1. underdense amorphous InGaZnO4 of density 5.53 g/cm³, O atom (bonded to 1 Ga and 2 Zn; to 2 Ga and 1 Zn without the defect; 3.50 Å from the defect) at an O vacancy holding one H (charge +1; as H on metal; the missing O was bonded to 2 In, 1 Ga and 1 Zn; nearest metals Ga at 1.8 Å, In at 2.2 Å, In at 2.6 Å, Zn at 3.6 Å and Zn at 3.7 Å): DFT (r2SCAN) (remark: not checked against measurements; a learned potential made the glass; includes a lasting rearrangement of the glass; without the cell's charged background, about 0.2 eV higher per unit of positive charge; with the core hole its sign may differ) initial-state O 1s binding-energy shift (relative to its element's mean in the defect-free film) -0.40 eV, initial-state O 1s binding-energy shift (relative to the same atom without the defect) 0.37 eV
2. single Bi atom on freestanding GaS monolayer with one S vacancy in the top S layer: RPBE on r2SCAN+rVV10 geometries (remark: the same calculation in r2SCAN+rVV10 missed its lab check; may not be converged) binding energy (at its deepest site, against the free atom, positive if bound) 1.53 eV, energy relative to the free atom (at the transition state for passing through) 2.21 eV, energy relative to an adatom on the pristine sheet (at its deepest site) -1.62 eV, energy relative to an adatom on the pristine sheet (at the transition state for passing through) 2.12 eV
3. atomic Br on OH-terminated amorphous HfO2 (6.7 OH nm⁻²), coverage 0.84 per nm²: RPBE-D3//r2SCAN+rVV10 (remark: not checked against measurements; the gap nearly closes, so it's sensitive to the cell and method; one small patch, and a learned potential made the glass) adsorption energy (negative if bound) -0.90 eV, adsorption energy (against half a free Br2 molecule) 0.22 eV
4. amorphous Si3N4 with 4.3 NH2/nm² and 4.3 NH/nm², band of the antisymmetric Si-N stretch of NH bonded to two Si (one mode per cell), 1.2 nm² cell: r2SCAN+rVV10 (remark: such values missed their lab check in r2SCAN+rVV10; one small patch, and a learned potential made the glass) harmonic wavenumber 961 cm-1